reaction cyclo[C(CH)CHCHCHCH]* → cyclo[CCHCHCHCH]* + CH* on Si-terminated HfSi(210) (axes b < c < a)
functional: rev-vdW-DF2
r‡(C–C), breaking bond: 2.00 Å
transition-state imaginary-mode wavenumber with immobile slab atoms, sign dropped: 491 1/cm
net Bader charge of the adsorbate at the transition state: -2.04 e
zero-point energy correction to the forward activation energy: -0.10 eV

CHCC* dissociation into CHC* and C* on the Al-terminated NiAl(100) surface
functional: rev-vdW-DF2
remark: a much lower path may exist
r‡(C–C), breaking bond: 2.10 Å
transition-state imaginary-mode wavenumber with immobile slab atoms, sign dropped: 290 1/cm
net Bader charge of the adsorbate at the transition state: -3.80 e
zero-point energy correction to the forward activation energy: -0.10 eV

(CH$_{3}$)$_{3}$CNH(ads) → CH$_{3}$C(CH$_{3}$)NH(ads) + CH$_{3}$(ads) on mixed-terminated (Hf/N) HfN(100)
functional: rev-vdW-DF2
r‡(C–C), breaking bond: 2.26 Å
transition-state imaginary-mode wavenumber with immobile slab atoms, sign dropped: 539 1/cm
net Bader charge of the adsorbate at the transition state: -0.70 e
zero-point energy correction to the forward activation energy: -0.09 eV

fragmentation of adsorbed CHCHCHCHCH into CHCHCHCH and CH adspecies on Al-terminated Ni$_{2}$Al$_{3}$(10$\bar{1}$1)
functional: rev-vdW-DF2
r‡(C–C), breaking bond: 2.01 Å
transition-state imaginary-mode wavenumber with immobile slab atoms, sign dropped: 325 1/cm
net Bader charge of the adsorbate at the transition state: -3.68 e
zero-point energy correction to the forward activation energy: -0.05 eV